Computed values

crystal & space group & functional & result \\
\hline
Rb$_3$V$_2$Cl$_2$F$_5$ & I4/mmm, no. 139 & r2SCAN+U & energy separation to the next valence band of the same spin 0.00 eV \\
Tl$_2$CuPdF$_6$ & I4/mmm, no. 139 & r²SCAN & energy separation to the next valence band of the same spin 0.32 eV \\
Gd4Se3S4 & C2/m & r2SCAN+rVV10 & energy separation to the next valence band of the same spin 0.05 eV \\
RbNaAgF$_6$ & C2, no. 5 & r²SCAN & energy separation to the next valence band of the same spin 1.16 eV; absolute VBM↑–VBM↓ separation 1.01 eV \\
RbCuScBr$_6$ & P1, no. 1 & r2SCAN+rVV10 & energy separation to the next valence band of the same spin 0.11 eV \\
Pu$_2$PoO$_6$ & P-3m1, no. 164 & r²SCAN & energy separation to the next valence band of the same spin 0.05 eV \\
SrAlAmO$_4$ & I4mm, no. 107 & r²SCAN & energy separation to the next valence band of the same spin 0.15 eV \\
RbBa$_2$OsO$_5$ & Immm, no. 71 & r²SCAN & energy separation to the next valence band of the same spin 0.00 eV \\
Na3Ag2SbO6 & C2/m & r²SCAN & energy separation to the next valence band of the same spin 0.00 eV \\
FrGdTe$_2$ & R-3m, no. 166 & r2SCAN+rVV10 & energy separation to the next valence band of the same spin 0.00 eV \\
InNpCl$_5$ & C2/c, no. 15 & r2SCAN+rVV10 & energy separation to the next valence band of the same spin 0.00 eV \\
Cs2CdNp2S6 & C2/m & r2SCAN+rVV10 & energy separation to the next valence band of the same spin 0.00 eV \\
RbLaCuO3 & C2/m & r²SCAN & energy separation to the next valence band of the same spin 0.00 eV \\
Sr$_{16}$Cu$_8$O$_{23}$ & P-1, no. 2 & r²SCAN & energy separation to the next valence band of the same spin 0.36 eV \\
MnIn2I8 & C2/m & r2SCAN+U+rVV10 & energy separation to the next valence band of the same spin 0.00 eV \\
NaIrF$_5$ & C2/c, no. 15 & r²SCAN & energy separation to the next valence band of the same spin 0.42 eV \\